Computed values

* VNb5N6 (P-62m): HSEsol average volume per atom 10.0 Å3/atom